Relaxed structures from a DFT study of Ta on Si's site at the Frank partial of vacancy type in Si (Fd-3m)

They can include metastable forms and reference structures, such as a clean host or a free molecule. Learned potentials proposed many of the starting structures, and made any amorphous part.

The defect in the dipole's cell (Si615Ta, charge -1), relaxed in r2SCAN:
616
Lattice="21.269 -20.057 -2.2998 19.0102 20.057 1.6686 0 0 15.3992" pbc="T T T"
Si 34.017 -6.029 -0.554
Si 29.564 -3.095 -0.556
Si 36.247 -2.784 -0.579
Si 36.247 -0.389 -0.585
Si 31.841 -7.034 -0.514
Si 34.001 -3.629 -0.547
Si 22.995 -13.387 -0.353
Si 23.027 -11.035 -0.362
Si 29.715 -10.603 -0.441
Si 25.255 -10.162 -0.392
Si 25.289 -7.802 -0.398
Si 20.736 -7.3 -0.362
Si 27.476 -6.795 -0.432
Si 20.727 -4.993 -0.367
Si 27.51 -4.416 -0.429
Si 16.346 -4.168 -0.354
Si 22.926 -4.22 -0.38
Si 18.615 -1.136 -0.397
Si 18.429 -17.28 -0.309
Si 20.705 -16.527 -0.328
Si 20.739 -14.176 -0.328
Si 16.178 -13.324 -0.285
Si 16.198 -10.961 -0.285
Si 18.479 -10.343 -0.324
Si 18.497 -8.024 -0.338
Si 14.021 -6.88 -0.292
Si 14.04 -4.546 -0.334
Si 22.785 -1.938 -0.334
Si 24.9 -1.119 -0.281
Si 24.727 1.146 -0.255
Si 11.761 -9.713 -0.185
Si 11.731 -7.325 -0.158
Si 7.36 -6.053 -0.078
Si 7.393 -3.636 -0.037
Si 9.663 -2.886 -0.045
Si 2.82 -0.383 0.061
Si 0.573 0.39 0.05
Si 7.316 0.437 0.137
Si 9.552 -0.35 0.242
Si 13.194 -1.367 1.263
Si 32.78 -0.392 1.338
Si 39.687 -0.38 1.329
Si 37.434 0.392 1.324
Si 30.692 -6.288 1.412
Si 30.652 -3.84 1.414
Si 32.843 -2.834 1.38
Si 15.473 -1.137 1.415
Si 30.445 0.402 1.43
Si 30.585 2.928 1.427
Si 32.864 3.656 1.404
Si 32.913 6.074 1.43
Si 26.369 -13.261 1.541
Si 26.396 -10.886 1.527
Si 28.578 -9.889 1.486
Si 28.608 -7.503 1.482
Si 24.125 -7.136 1.533
Si 24.127 -4.804 1.535
Si 26.32 -3.859 1.513
Si 19.632 -1.92 1.538
Si 15.439 1.128 1.512
Si 28.556 7.353 1.503
Si 28.523 9.741 1.527
Si 21.858 -17.29 1.593
Si 24.117 -16.493 1.579
Si 17.316 -14.126 1.631
Si 24.14 -14.131 1.568
Si 19.593 -13.425 1.601
Si 19.623 -11.085 1.596
Si 21.877 -10.317 1.567
Si 15.111 -10.094 1.647
Si 21.899 -7.983 1.558
Si 15.11 -7.75 1.628
Si 17.399 -7.241 1.59
Si 17.423 -4.943 1.573
Si 19.642 -4.226 1.563
Si 12.97 -3.653 1.589
Si 26.156 -1.546 1.647
Si 21.777 -1.148 1.586
Si 27.62 0.379 1.58
Si 21.672 1.152 1.618
Si 17.546 1.949 1.575
Si 23.949 4.188 1.62
Si 26.251 4.588 1.609
Si 19.563 5.005 1.644
Si 26.261 6.919 1.588
Si 21.789 8.038 1.636
Si 21.801 10.358 1.644
Si 24.082 10.982 1.61
Si 24.094 13.343 1.627
Si 12.837 -10.645 1.723
Si 23.805 1.918 1.684
Si 17.363 4.227 1.662
Si 12.779 4.418 1.734
Si 19.55 7.312 1.662
Si 14.994 7.807 1.712
Si 15.021 10.168 1.725
Si 17.25 11.043 1.69
Si 17.275 13.396 1.7
Si 19.532 14.185 1.672
Si 19.558 16.536 1.688
Si 21.833 17.29 1.673
Si 8.416 -6.997 1.83
Si 10.661 -6.367 1.791
Si 10.666 -3.948 1.837
Si 12.805 6.796 1.757
Si 10.557 10.61 1.788
Si 3.975 -3.553 1.92
Si 6.247 -2.803 1.906
Si 10.697 3.142 1.933
Si 6.231 3.657 1.941
Si 6.242 6.051 1.914
Si 8.421 7.051 1.881
Si 6.199 -0.39 2.038
Si 3.961 0.405 1.994
Si 3.995 2.798 1.955
Si 10.571 0.676 2.223
Si 12.615 -0.121 3.131
Si 36.287 -0.388 3.237
Si 34.039 0.399 3.219
Si 31.847 -7.044 3.319
Si 34.022 -6.033 3.287
Si 34.018 -3.634 3.278
Si 36.259 -2.783 3.258
Si 34.013 2.818 3.312
Si 36.287 3.565 3.289
Si 29.714 -10.599 3.409
Si 27.444 -6.873 3.418
Si 27.447 -4.531 3.431
Si 29.406 -3.18 3.351
Si 16.472 -1.899 3.361
Ta 28.997 -0.527 3.427
Si 14.231 1.583 3.434
Si 29.637 3.983 3.394
Si 29.621 6.397 3.415
Si 31.867 7.023 3.37
Si 18.432 -17.28 3.537
Si 20.706 -16.529 3.521
Si 20.737 -14.18 3.521
Si 22.991 -13.395 3.497
Si 23.019 -11.047 3.488
Si 18.485 -10.338 3.527
Si 25.244 -10.186 3.458
Si 18.503 -8.019 3.512
Si 25.264 -7.838 3.454
Si 20.743 -7.295 3.489
Si 20.74 -4.988 3.484
Si 14.04 -4.545 3.516
Si 16.347 -4.168 3.497
Si 22.942 -4.214 3.474
Si 22.805 -1.931 3.509
Si 18.617 -1.137 3.455
Si 18.549 1.163 3.504
Si 27.334 3.67 3.507
Si 25.179 7.779 3.523
Si 25.174 10.122 3.526
Si 27.449 10.673 3.468
Si 16.191 -13.316 3.565
Si 16.204 -10.955 3.565
Si 14.022 -6.879 3.558
Si 24.931 -1.132 3.558
Si 24.829 1.127 3.586
Si 27.076 1.374 3.618
Si 20.689 1.935 3.551
Si 13.979 3.867 3.633
Si 20.658 4.241 3.562
Si 16.167 4.82 3.6
Si 22.876 4.959 3.55
Si 16.161 7.147 3.627
Si 22.892 7.258 3.555
Si 18.388 7.995 3.595
Si 18.402 10.328 3.607
Si 20.657 11.098 3.577
Si 20.68 13.437 3.59
Si 16.125 14.141 3.628
Si 22.958 14.141 3.562
Si 16.139 16.506 3.633
Si 18.401 17.3 3.615
Si 11.763 -9.712 3.665
Si 11.732 -7.324 3.692
Si 11.666 7.495 3.693
Si 11.699 9.885 3.699
Si 13.877 10.893 3.655
Si 13.895 13.272 3.659
Si 7.36 -6.053 3.771
Si 7.393 -3.636 3.813
Si 9.663 -2.886 3.805
Si 9.562 6.321 3.805
Si 2.815 -0.382 3.905
Si 0.565 0.39 3.89
Si 7.368 2.874 3.869
Si 9.55 3.89 3.852
Si 7.315 0.438 3.987
Si 9.55 -0.35 4.092
Si 13.191 -1.368 5.113
Si 32.957 -0.408 5.147
Si 30.727 0.386 5.107
Si 30.701 -3.906 5.212
Si 32.877 -2.849 5.199
Si 39.695 -0.379 5.178
Si 37.446 0.392 5.167
Si 28.578 -9.89 5.345
Si 28.611 -7.505 5.339
Si 30.715 -6.328 5.255
Si 15.47 -1.137 5.264
Si 30.639 2.924 5.304
Si 32.897 3.668 5.259
Si 32.929 6.083 5.28
Si 21.859 -17.29 5.443
Si 24.118 -16.493 5.43
Si 24.141 -14.13 5.419
Si 26.37 -13.262 5.394
Si 19.625 -11.085 5.447
Si 26.396 -10.887 5.38
Si 21.877 -10.319 5.419
Si 21.899 -7.986 5.412
Si 17.404 -7.237 5.44
Si 24.124 -7.146 5.388
Si 17.427 -4.94 5.422
Si 24.126 -4.819 5.398
Si 19.647 -4.223 5.411
Si 26.317 -3.89 5.377
Si 12.969 -3.654 5.44
Si 19.643 -1.918 5.386
Si 26.226 -1.579 5.425
Si 21.791 -1.148 5.427
Si 15.438 1.128 5.364
Si 17.547 1.949 5.427
Si 26.269 4.56 5.436
Si 26.271 6.898 5.434
Si 28.559 7.358 5.356
Si 28.524 9.744 5.379
Si 17.321 -14.125 5.482
Si 19.597 -13.424 5.452
Si 15.116 -10.089 5.497
Si 15.114 -7.745 5.478
Si 21.728 1.153 5.47
Si 23.881 1.902 5.519
Si 17.364 4.227 5.513
Si 23.964 4.178 5.464
Si 19.564 5.005 5.494
Si 19.551 7.312 5.512
Si 21.79 8.037 5.486
Si 21.802 10.356 5.494
Si 17.248 11.045 5.538
Si 24.083 10.981 5.461
Si 24.094 13.342 5.478
Si 17.273 13.398 5.545
Si 19.53 14.188 5.52
Si 19.556 16.538 5.534
Si 21.831 17.291 5.52
Si 12.843 -10.639 5.573
Si 10.66 -6.367 5.641
Si 12.775 4.421 5.583
Si 12.801 6.8 5.604
Si 14.991 7.81 5.56
Si 15.019 10.171 5.571
Si 10.56 10.605 5.629
Si 8.415 -6.995 5.681
Si 10.665 -3.948 5.687
Si 28.039 0.036 5.733
Si 8.419 7.053 5.731
Si 3.973 -3.55 5.768
Si 6.246 -2.802 5.755
Si 3.956 0.405 5.841
Si 3.994 2.798 5.804
Si 10.695 3.143 5.783
Si 6.23 3.658 5.791
Si 6.241 6.052 5.765
Si 6.195 -0.39 5.886
Si 10.568 0.676 6.073
Si 12.612 -0.122 6.98
Si 34.029 -6.043 7.137
Si 34.027 -3.646 7.117
Si 36.268 -2.787 7.106
Si 29.873 -0.745 7.071
Si 36.33 -0.393 7.097
Si 34.103 0.4 7.074
Si 36.304 3.567 7.142
Si 31.856 -7.059 7.176
Si 29.65 -3.18 7.175
Si 16.472 -1.898 7.208
Si 34.038 2.818 7.165
Si 29.644 4.002 7.232
Si 31.879 7.032 7.219
Si 22.998 -13.386 7.348
Si 23.03 -11.034 7.339
Si 29.716 -10.605 7.263
Si 25.258 -10.163 7.31
Si 25.294 -7.804 7.307
Si 20.743 -7.293 7.339
Si 27.483 -6.798 7.274
Si 20.738 -4.985 7.335
Si 27.533 -4.42 7.286
Si 16.348 -4.166 7.346
Si 22.939 -4.212 7.323
Si 22.848 -1.925 7.334
Si 18.618 -1.137 7.298
Si 18.565 1.163 7.347
Si 14.224 1.584 7.28
Si 29.635 6.412 7.264
Si 27.448 10.674 7.319
Si 18.442 -17.278 7.392
Si 20.713 -16.526 7.374
Si 20.743 -14.175 7.373
Si 16.19 -13.32 7.415
Si 16.203 -10.957 7.415
Si 18.485 -10.338 7.377
Si 18.503 -8.019 7.363
Si 14.023 -6.878 7.408
Si 14.042 -4.544 7.366
Si 24.983 -1.117 7.358
Si 24.946 1.148 7.428
Si 20.711 1.933 7.389
Si 27.341 3.675 7.359
Si 20.664 4.24 7.409
Si 16.165 4.822 7.448
Si 22.884 4.953 7.391
Si 22.895 7.254 7.402
Si 25.183 7.768 7.367
Si 18.385 7.997 7.443
Si 25.176 10.114 7.374
Si 20.655 11.1 7.424
Si 20.678 13.439 7.437
Si 22.956 14.144 7.41
Si 11.764 -9.71 7.514
Si 11.733 -7.323 7.541
Si 27.248 1.356 7.521
Si 13.976 3.869 7.481
Si 16.159 7.149 7.474
Si 11.665 7.495 7.543
Si 11.698 9.886 7.547
Si 18.4 10.33 7.455
Si 13.877 10.892 7.504
Si 13.897 13.27 7.504
Si 16.126 14.141 7.475
Si 16.142 16.505 7.477
Si 18.404 17.3 7.463
Si 7.358 -6.051 7.621
Si 7.39 -3.634 7.663
Si 9.661 -2.885 7.654
Si 0.568 0.39 7.742
Si 7.366 2.873 7.719
Si 9.549 3.89 7.702
Si 9.561 6.321 7.655
Si 2.816 -0.382 7.757
Si 7.31 0.437 7.837
Si 9.547 -0.349 7.942
Si 13.194 -1.368 8.962
Si 33.036 -0.428 9.003
Si 39.707 -0.38 9.036
Si 30.825 0.342 8.963
Si 37.466 0.393 9.031
Si 30.73 -6.34 9.117
Si 30.759 -3.922 9.094
Si 32.924 -2.865 9.061
Si 15.474 -1.136 9.112
Si 30.633 2.901 9.119
Si 32.896 3.657 9.103
Si 32.927 6.077 9.129
Si 26.37 -13.26 9.244
Si 26.399 -10.884 9.23
Si 28.579 -9.886 9.194
Si 28.617 -7.498 9.189
Si 24.128 -7.136 9.235
Si 24.134 -4.808 9.24
Si 26.324 -3.859 9.218
Si 19.653 -1.918 9.221
Si 15.435 1.129 9.205
Si 28.561 7.363 9.202
Si 28.525 9.748 9.229
Si 21.859 -17.29 9.298
Si 24.118 -16.493 9.282
Si 17.322 -14.124 9.333
Si 24.142 -14.129 9.27
Si 19.598 -13.422 9.302
Si 19.626 -11.083 9.297
Si 21.88 -10.315 9.268
Si 15.113 -10.092 9.347
Si 21.902 -7.982 9.26
Si 15.112 -7.748 9.328
Si 17.402 -7.238 9.289
Si 17.425 -4.94 9.272
Si 19.644 -4.224 9.26
Si 12.969 -3.653 9.289
Si 26.12 -1.561 9.337
Si 21.806 -1.152 9.254
Si 21.754 1.149 9.303
Si 17.542 1.95 9.261
Si 23.913 1.895 9.349
Si 23.964 4.174 9.31
Si 26.266 4.559 9.289
Si 19.564 5.006 9.337
Si 26.275 6.897 9.282
Si 21.788 8.038 9.329
Si 21.8 10.358 9.341
Si 24.08 10.984 9.303
Si 24.092 13.345 9.324
Si 12.839 -10.643 9.422
Si 17.363 4.229 9.358
Si 12.775 4.422 9.433
Si 19.549 7.313 9.359
Si 14.991 7.81 9.41
Si 15.019 10.171 9.421
Si 17.248 11.045 9.387
Si 17.273 13.398 9.395
Si 19.53 14.188 9.369
Si 19.557 16.538 9.383
Si 21.832 17.292 9.37
Si 8.415 -6.993 9.53
Si 10.66 -6.365 9.491
Si 10.665 -3.947 9.536
Si 12.801 6.801 9.454
Si 10.565 10.595 9.485
Si 3.972 -3.551 9.62
Si 6.244 -2.803 9.606
Si 27.764 0.129 9.567
Si 10.695 3.143 9.633
Si 6.23 3.657 9.642
Si 6.241 6.05 9.616
Si 8.42 7.049 9.584
Si 6.193 -0.39 9.739
Si 3.953 0.404 9.696
Si 3.993 2.797 9.656
Si 10.569 0.676 9.922
Si 29.707 -0.673 10.752
Si 12.615 -0.12 10.828
Si 34.118 0.408 10.942
Si 31.864 -7.06 11.038
Si 34.036 -6.046 10.993
Si 34.048 -3.65 10.987
Si 29.593 -3.145 10.987
Si 36.281 -2.788 10.965
Si 36.34 -0.393 10.959
Si 34.035 2.822 11.016
Si 36.303 3.569 10.992
Si 29.716 -10.6 11.113
Si 27.48 -6.798 11.12
Si 27.512 -4.421 11.127
Si 16.483 -1.898 11.053
Si 18.632 -1.138 11.141
Si 14.229 1.585 11.128
Si 29.631 3.98 11.065
Si 29.628 6.399 11.104
Si 31.872 7.026 11.067
Si 18.432 -17.28 11.246
Si 20.707 -16.527 11.225
Si 20.74 -14.176 11.223
Si 22.996 -13.386 11.198
Si 23.028 -11.034 11.189
Si 18.481 -10.341 11.226
Si 25.257 -10.161 11.159
Si 18.5 -8.022 11.212
Si 25.291 -7.802 11.154
Si 20.739 -7.298 11.188
Si 20.735 -4.991 11.183
Si 14.04 -4.544 11.215
Si 16.346 -4.166 11.194
Si 22.935 -4.216 11.169
Si 22.776 -1.934 11.203
Si 24.884 -1.116 11.248
Si 18.554 1.162 11.178
Si 20.696 1.933 11.207
Si 27.323 3.68 11.222
Si 22.875 4.956 11.234
Si 22.891 7.257 11.245
Si 25.176 7.784 11.204
Si 25.172 10.126 11.217
Si 27.447 10.678 11.167
Si 16.184 -13.323 11.264
Si 16.2 -10.96 11.265
Si 14.023 -6.878 11.257
Si 24.851 1.15 11.323
Si 13.978 3.87 11.33
Si 20.658 4.24 11.253
Si 16.167 4.822 11.297
Si 16.159 7.15 11.325
Si 18.386 7.997 11.292
Si 18.4 10.33 11.306
Si 20.655 11.099 11.274
Si 20.677 13.439 11.288
Si 16.129 14.139 11.328
Si 22.955 14.143 11.26
Si 16.146 16.502 11.329
Si 18.406 17.299 11.315
Si 11.763 -9.71 11.363
Si 11.733 -7.323 11.39
Si 27.131 1.378 11.428
Si 11.667 7.493 11.396
Si 11.702 9.882 11.403
Si 13.879 10.89 11.356
Si 13.901 13.268 11.357
Si 7.359 -6.052 11.471
Si 7.392 -3.635 11.513
Si 9.662 -2.886 11.504
Si 9.562 6.319 11.507
Si 2.813 -0.382 11.614
Si 0.563 0.389 11.605
Si 7.367 2.873 11.569
Si 9.551 3.889 11.553
Si 7.314 0.437 11.687
Si 9.551 -0.35 11.792
Si 30.701 0.363 12.74
Si 13.199 -1.368 12.809
Si 32.945 -0.416 12.819
Si 30.718 -3.868 12.932
Si 32.899 -2.855 12.903
Si 39.689 -0.38 12.9
Si 37.436 0.392 12.906
Si 28.578 -9.88 13.041
Si 28.614 -7.49 13.036
Si 30.714 -6.306 12.955
Si 15.48 -1.136 12.958
Si 30.61 2.91 12.96
Si 32.882 3.654 12.952
Si 32.919 6.074 12.978
Si 28.555 7.361 13.046
Si 21.86 -17.289 13.146
Si 24.119 -16.491 13.131
Si 24.142 -14.128 13.119
Si 26.37 -13.258 13.092
Si 19.622 -11.087 13.146
Si 26.398 -10.881 13.079
Si 21.876 -10.318 13.117
Si 21.898 -7.985 13.109
Si 17.399 -7.241 13.139
Si 24.124 -7.138 13.083
Si 17.421 -4.943 13.12
Si 24.125 -4.81 13.088
Si 19.639 -4.227 13.109
Si 26.313 -3.86 13.066
Si 12.97 -3.652 13.139
Si 19.631 -1.921 13.086
Si 21.777 -1.15 13.131
Si 15.442 1.129 13.052
Si 21.665 1.149 13.15
Si 17.551 1.948 13.108
Si 26.237 4.61 13.12
Si 26.258 6.934 13.123
Si 28.524 9.747 13.074
Si 17.312 -14.13 13.183
Si 19.59 -13.427 13.152
Si 15.11 -10.094 13.196
Si 15.109 -7.749 13.177
Si 26.084 -1.565 13.181
Si 23.794 1.92 13.199
Si 17.365 4.227 13.208
Si 23.941 4.192 13.163
Si 19.565 5.004 13.187
Si 19.55 7.312 13.208
Si 21.789 8.036 13.179
Si 21.801 10.356 13.19
Si 17.248 11.045 13.24
Si 24.081 10.983 13.155
Si 24.093 13.344 13.175
Si 17.272 13.398 13.25
Si 19.53 14.187 13.222
Si 19.553 16.538 13.239
Si 21.829 17.291 13.223
Si 12.836 -10.643 13.271
Si 10.661 -6.366 13.341
Si 12.778 4.421 13.284
Si 12.803 6.8 13.308
Si 14.992 7.81 13.262
Si 15.019 10.172 13.275
Si 10.568 10.594 13.341
Si 8.416 -6.996 13.379
Si 10.666 -3.947 13.386
Si 27.712 0.135 13.403
Si 8.421 7.052 13.433
Si 3.974 -3.552 13.469
Si 6.246 -2.803 13.456
Si 3.959 0.404 13.545
Si 3.995 2.798 13.506
Si 10.698 3.141 13.483
Si 6.231 3.658 13.492
Si 6.242 6.052 13.466
Si 6.197 -0.39 13.588
Si 10.574 0.674 13.772
Si 29.657 -0.598 14.64
Si 12.622 -0.121 14.677
Si 33.976 0.394 14.818
Si 36.283 3.561 14.842
Si 16.47 -1.899 14.908
Si 34.006 2.813 14.869
Si 29.618 3.988 14.918
Si 31.867 7.026 14.916
Si 18.538 1.164 15.043
Si 14.237 1.583 14.978
Si 27.297 3.771 15.046
Si 29.622 6.402 14.951
Si 27.448 10.673 15.017
Si 26.964 1.505 15.1
Si 20.675 1.936 15.082
Si 20.655 4.242 15.109
Si 16.169 4.819 15.147
Si 22.872 4.963 15.097
Si 22.888 7.262 15.101
Si 25.175 7.783 15.067
Si 18.388 7.995 15.143
Si 25.172 10.124 15.072
Si 20.657 11.097 15.125
Si 20.679 13.436 15.138
Si 22.957 14.141 15.111
Si 13.98 3.866 15.181
Si 16.162 7.147 15.175
Si 11.668 7.493 15.249
Si 18.402 10.328 15.156
Si 13.878 10.892 15.211
Si 13.898 13.271 15.219
Si 16.127 14.141 15.184
Si 16.14 16.505 15.194
Si 18.402 17.3 15.173
Si 11.701 9.884 15.259
Si 7.369 2.872 15.418
Si 9.552 3.888 15.402
Si 9.563 6.318 15.355
